First-principles data

Mn on Y's site in bixbyite Y2O3 (in its lowest form at each charge) was studied in DFT-r2SCAN (remark: the supercell may bias an open shell's anisotropy; not checked against measurements), where its minimum dE_f/dε over defect orientations for biaxial tensile strain in the (001) plane, charge state 0 equals 50 meV/%, its (dE_f/dε_∥)_max over orientations, (001) biaxial strain, tension positive, q = 0 equals 141 meV/%, its strain derivative of the defect formation energy for uniaxial stress along [110] (tensile strain positive), charge state 0, minimum over defect orientations equals 8 meV/% and its strain derivative of the defect formation energy for uniaxial stress along [110] (tensile strain positive), charge state 0, maximum over defect orientations equals 105 meV/%.
A free-standing 3.02 nm thick (0001) film of Os (space group P63/mmc) (14 atomic layers, 300 K, current along [11-20]) was studied in PBEsol + non-self-consistent spin-orbit coupling on rescaled r2SCAN geometries (remark: not checked against measurements), where its Sharvin conductance per width GSh/W at a Fermi-level offset of -0.2 eV equals 45.8 G₀/nm, its Sharvin conductance per width GSh/W at a Fermi-level offset of -0.1 eV equals 45.8 G₀/nm, its Sharvin conductance per width GSh/W at a Fermi-level offset of +0.1 eV equals 47.1 G₀/nm and its Sharvin conductance per width GSh/W at a Fermi-level offset of +0.2 eV equals 47.9 G₀/nm.
the second transition state in the aqueous cleavage of the Si-N bond of Si(NHSiH3)3-NH2 (a cluster model of silicon nitride) by H3PO4 with H3O⁺ (3 further explicit waters, etchant at 1 mol/L, its parts already together, associative path; at this point: H transfer) was studied in B3LYP-D4/C-PCM, where its Si-N bond distance (bond to the leaving group) equals 2.027 angstrom and its modulus of the imaginary frequency ωi equals 722 cm^-1.
Within HSE06 on r2SCAN+rVV10 geometries, a 4-layer stack of InSe in AbbA BccB CaaC BccB stacking (site order: bottom to top, uppercase = anion) (remark: not checked against measurements) is found to have a calculated VBM–CBM gap of 1.50 eV.
Within DFT-HSE06, isolated Ti adatom on an unsupported hBN monolayer is found to have a favoured charge state q for EF in the middle of the gap of 0.00 e, an upper end of the range of stable charges of 1 e and a lowest thermodynamically stable charge state of 0.00 e.
Within HSE06-D3(BJ)//r2SCAN+rVV10, the etch step (*Si)2Si(OH)2 + H2O(g) → (*Si)Si(OH)3 + *SiH (H2O breaking the Si-Si back bond; once the site has reacted with 1 H2O) on Si(111), with one H on each top Si atom (1.15 nm² cell) (remark: its k-points omit Γ, so the gap may be too wide) is found to have a calculated band gap of the thin slab before the reaction step, including surface states of 1.91 eV, a vacuum-aligned HOMO level of the starting slab of -5.24 eV, an E_LUMO (slab, before reaction, vs. vacuum) of -3.33 eV, a calculated energy gap Eg of the thin slab with its surface states at the transition state of 1.58 eV and a calculated thin-slab energy gap with the products still on the surface, taking surface states into account of 1.93 eV.
Within DFT-r2SCAN, an O atom (bonded to 1 In and 2 Ga; 2.38 Å from the defect) at interstitial H (charge -1; as H on metal; nearest metals Zn at 1.7 Å, Ga at 1.7 Å, Ga at 3.1 Å, In at 3.4 Å and In at 3.4 Å) in amorphous InGaZnO4 (remark: not checked against measurements; a learned potential made the glass; usually not the lowest form at this charge; includes a lasting rearrangement of the glass; without the cell's charged background, about 0.2 eV higher per unit of positive charge; with the core hole its sign may differ) is found to have an O 1s binding energy shift in the initial-state approximation, relative to the O mean in the pristine film of -0.07 eV and an initial-state oxygen 1s core-electron binding energy minus that of the same atom without the defect of -0.63 eV.
the Si(OH)₃-NH₂ + H₃PO₄ reaction in water (Si–N bond breaking, silicon nitride cluster model) (associative pathway, 4 additional explicit waters, etchant concentration 1 mol/L) was studied in PBE0-D3(BJ)/SMD//B3LYP-D4 (remark: this method missed its lab check), where its G(reactant complex) − G(separated reactants) at 25 °C equals -19.6 kJ mol⁻¹, its Gibbs free energy of the first transition state (Si-O bond formation) relative to the separated reactants at 25 °C equals -3.2 kJ mol⁻¹, its ΔGIM relative to the sum of the isolated reactants (adduct intermediate, T = 25 °C) equals -30.2 kJ mol⁻¹, its free energy of the second transition state (Si–N bond breaking) relative to the isolated reactants at 25 °C equals -6.5 kJ mol⁻¹ and its Gibbs free energy of the product complex relative to the separated reactants at 25 °C equals -73.7 kJ mol⁻¹.
The reaction C4H10N* → C4H8 + NH2* at a full inhibitor layer of butylamine (bound by BuNH2 → C4H10N* + ½ H2; 6.1 per nm²) on pristine W(110) (simulation cell cross-section 1.48 nm²) was studied in transition-state theory on r2SCAN+rVV10 (remark: this method missed its lab check on layers' densities and losses; with estimated vibrations), where its log10 of the forward Arrhenius prefactor in s⁻¹ at 250 °C equals 13.1 and its log10 of the forward reaction rate constant in s⁻¹, T = 250 °C equals -2.2.
wurtzite-structure Al₀.₇₅Sc₀.₂₅N with 16.7% of its cation sites occupied by La ((0001) layer biaxially strained by -3%, one Al₂₈Sc₁₂La₈N₄₈ quasirandom cell, no configurational averaging) was studied in r2SCAN+rVV10 (remark: not checked against measurements), where its static dielectric tensor component ε11 = ε22 at constant strain (3 ∥ c) equals 13.04 and its static dielectric constant parallel to c at constant strain, ε∥^S equals 15.19.
Within r2SCAN-D4/SMD//B3LYP-D4, the aqueous reaction of water with the SiGe model cluster SiH₃-GeH₃ that breaks the Si–Ge bond (model with 3 extra explicit waters, reacting directly in pure water without forming an adduct) (remark: this method missed its lab check; ωB97M-V's barriers for Ge and SiGe are far above those from measured etch rates) is found to have an activation free energy at 25 °C (largest rise from the reactants or any earlier minimum) of 96.5 kJ mol⁻¹ and a decadic logarithm of the Eyring–Polanyi rate per bond in s⁻¹ at 25 °C in neat water of -4.1.
Within HSE06 ΔSCF on r2SCAN+rVV10 geometries, a Si atom (in H3OSi; bonded to 2 H and O, and to O of the surface) of the adsorbed product of the step O-SiH2I* + H2O → O-SiH2(OH)* + HI (earlier: SiH2I2 binds at O-H and loses I as HI) on (101) surface of α-cristobalite SiO₂ with a single-silanol density of 4.9 nm⁻² (surface concentration Γ = 0.61 nm⁻²) (remark: its lab check passed, but had no case like this; the product may have lower forms) is found to have a Si 2p3/2 core ionization energy (relative to the vacuum level of the surface with no adsorbate, calibrated using one experimental peak) of 107.87 eV and an EB(Si 2p3/2) − EB(substrate Si 2p3/2) of -0.82 eV.
Within rev-vdW-DF2//r2SCAN+rVV10, the reaction Co(OCH3)* + Cl* + CH3OH(g) → Co(OCH3)2* + HCl(g) at a top Co atom (originally bonded to 5 Cl) on CoCl2(10-14) (1.49 nm² cell) (remark: not checked against measurements) is found to have a reaction energy of the ligand's uptake of 0.29 eV.
An O atom (bonded to 1 In and 2 Zn; to 2 In and 2 Zn without the defect; 2.78 Å from the defect) at an O vacancy (charge +2; the missing O was bonded to 3 In and 2 Zn; nearest metals Zn at 2.2 Å, In at 2.4 Å, In at 2.4 Å, Zn at 2.4 Å and In at 2.6 Å) in amorphous indium zinc oxide with an atomic In:Zn ratio of 1:2 was studied in DFT-r2SCAN (remark: not checked against measurements; a learned potential made the glass; without the cell's charged background, about 0.2 eV higher per unit of positive charge; with the core hole its sign may differ), where its O 1s binding energy shift in the initial-state approximation, relative to the O mean in the pristine film equals 0.20 eV and its initial-state oxygen 1s core-electron binding energy minus that of the same atom without the defect equals 0.34 eV.
Within r2SCAN ΔSCF on r2SCAN+rVV10 geometries, an F atom (bonded to Mo; accepting an H bond from O; one of 5 alike) of intact adsorbed MoF6 on (0001)-oriented α-Al₂O₃ with its surface hydroxylated to 15.3 bridging OH per nm² (surface concentration Γ = 0.73 nm⁻²) (remark: not checked against measurements; a bond of the surface opens) is found to have an initial-state component of the F 1s binding energy shift with respect to F bound to Mo in gaseous MoF₆ of -3.07 eV.
O trapped at a vacancy of Si in orthorhombic IrSi (iridium monosilicide) (space group Pnma) was studied in r2SCAN+rVV10 on rescaled r2SCAN geometries (remark: not checked against measurements), where its common logarithm of the vacancy content per matrix atom that puts half of the O in O–vacancy complexes at 100 °C equals -17.5, its common logarithm of the vacancy content per matrix atom that puts half of the O in O–vacancy complexes at 400 °C equals -9.7 and its common logarithm of the vacancy content per matrix atom that puts half of the O in O–vacancy complexes at 800 °C equals -6.2.
Within DFT-r2SCAN, Si (Fd-3m) with Bi on 3.12% of the Si sites (1.5×10²¹ cm⁻³) (periodic array of neutral dopants, at the undoped r2SCAN lattice, no spin-orbit coupling) (remark: not checked against measurements) is found to have an EF − E_CBM of 0.385 eV.
*AlClI₃ → *AlI₃ + *Cl on the Al/Ni-terminated NiAl(110) facet was studied in RPBE//rev-vdW-DF2 (remark: this method puts whole depositions too far uphill; an adsorbate has partly split), where its reaction energy relative to isolated adsorbed species, without coadsorbate interactions equals 0.32 eV.
Within r2SCAN + Landauer transport, the Σ57 (227)[1-10] symmetric tilt grain boundary in fcc Rh (remark: this method missed its lab check; may include another fault beside the boundary) is found to have a RA product of 0.326 fΩ m², a mean electron reflection probability of 43.6 % and a Landauer conductance per unit area of 1.337 ×10¹⁵ S/m².
Within B3LYP-D4/C-PCM, the second transition state in the aqueous cleavage of the Si-O bond of Si(OH)F2-OSiH3 (a cluster model of SiO2) by water (helped by H2SO4) (3 further explicit waters, etchant at 1 mol/L, its parts already together, associative path; at this point: 2 H transfers) is found to have a Si-O bond distance (bond to the leaving group) of 1.797 angstrom and a modulus of the imaginary frequency ωi of 180 cm^-1.
the gas-phase dissociative ionization e⁻ + ZrCp2Me2 → ZrCpMe2 + Cp⁺ + 2 e⁻ was studied in ωB97M-V//ωB97X-D3(BJ) (remark: not checked against measurements), where its 0 K thermochemical limit for the reaction equals 12.67 eV.
Within transition-state theory on r2SCAN+rVV10, MoF6 adsorbed on a full inhibitor layer of butanal (bound by butanal → C4H7O* + ½ H2; 5.6 per nm²) on bare TiN(100) (1.78 nm² cell, gas at 10 Pa) (remark: not checked against measurements; it binds more strongly between the inhibitors; the adsorbed precursor is ionized, so this holds only at about one per cell; with estimated vibrations) is found to have a lg θeq for molecular adsorption at 400 °C, with no reactions considered of -2.3.
The etch step (*N)2(*NH)Si(NH2) + HF(g) → (*N)(*NH)SiF(NH2) + *NH (HF breaking the Si-N back bond (to *N), with a neighbouring group of the surface as the proton's relay) on β-Si₃N₄(0001) surface with 6.0 NH₂ and 6.0 NH groups per nm² (1.50 nm^2 surface supercell) was studied in r2SCAN+rVV10 (remark: not checked against measurements), where its pre-reaction adsorption energy, negative for a bound state equals -0.77 eV.
the product complex of the gas-phase ligand exchange Ir(EtCp)(cod) + Al(CH3)3 → Ir(CH3)(cod) + Al(EtCp)(CH3)2 (singlet; cod: 1,5-cyclooctadiene) was studied in PW6B95-D3(BJ)//ωB97X-D3(BJ) (remark: not checked against measurements), where its enthalpy relative to the separated reactants at 298 K equals 7.1 kJ mol⁻¹.
The reaction OH* + Hacac → acac* + H2O (Hacac = acetylacetone (enol)) on Cu₂O(100) with 5.6×10¹⁴ cm⁻² bridging OH (copper native oxide model) (simulation cell cross-section 1.43 nm²) was studied in rev-vdW-DF2//r2SCAN+rVV10 (remark: r2SCAN+rVV10 missed its lab check on barriers), where its energy barrier with respect to the adsorbed state equals 0.83 eV and its apparent barrier (transition state vs. separated reactants) equals 0.08 eV.
AlHF₂ adsorbed on the Ir (111) facet was studied in detailed balance with unit sticking on rev-vdW-DF2 (remark: this method missed its lab check on binding energies; a bond is so stretched that an adsorbate may be little more than its pieces), where its log10(k_des/s⁻¹) at 200 °C equals -10.0, its log10(k_des/s⁻¹) at 300 °C equals -5.4 and its log10(k_des/s⁻¹) at 400 °C equals -2.3.
Within harmonic transition-state theory on rev-vdW-DF2, the elementary step SiH₃SiH* + * → SiH₃* + SiH* on Si-terminated NiSi₂(111) (remark: this method missed its lab check on barriers) is found to have a log10(k1/s⁻¹), forward step, T = 200 °C of 9.7, a log10(k1/s⁻¹), forward step, T = 300 °C of 10.2, a log10(k1/s⁻¹), forward step, T = 400 °C of 10.6 and a log10 of the reverse reaction rate per site in s⁻¹ at unit coverages and 300 °C of 7.5.
the reaction IrH(PF3)4(g) + Al(CH3)3(g) → IrAl(s) + 4 PF3(g) + C2H6(g) + CH4(g) was studied in ωB97M-V with measured sublimation enthalpies and rev-vdW-DF2's formation energy of the solid (remark: this method missed its lab check), where its heat of reaction at 298 K (ΔH) equals -0.44 eV.
Within ωB97M-V//ωB97X-D3(BJ), the dissociative attachment process e + ZrOBr → O⁻ + ZrBr in the gas phase (remark: not checked against measurements; unsure, as CCSD(T) disagrees; a ground state's spin is unsure) is found to have a 0 K thermochemical limit for the reaction of 6.31 eV.
Within ωB97M-V/SMD//B3LYP-D4, the fourth intermediate in the aqueous cleavage of the Si-N bond of Si(NH2)3-N(SiH3)2 (a cluster model of silicon nitride) by HF with H3O⁺ (3 further explicit waters, etchant at 1 mol/L, its parts already together, associative path; at this point: adduct) is found to have a Wiberg index of the scissile Si–N bond to the leaving group of 0.63, an IAO charge on the central Si atom of 1.77 e and a q_IAO(leaving N) of -1.32 e.
Within ωB97M-V//ωB97X-D3(BJ), gaseous HfCl(NMe2)2 (name: chlorobis(dimethylamido)hafnium) (remark: not checked against measurements) is found to have a vertical IE of 6.15 eV, an adiabatic IP of 5.97 eV, a vertical electron affinity of 0.33 eV, an adiabatic EA of 0.46 eV and a vertical detachment energy of the anion of 0.61 eV.
Within DFT-PBEsol, randomly placed Si atoms on Mo sites in cubic Mo₃Si (trimolybdenum silicide) (space group Pm3̄n) (defect-to-lattice-site ratio 12.0:100, corresponding to 16% of the molybdenum positions) is found to have an atomic RMSD from ideal lattice sites of 0.15 angstrom and a largest principal strain against the perfect crystal at equal volume (in any cell, uncertain by up to 2 points) of 1.0 %.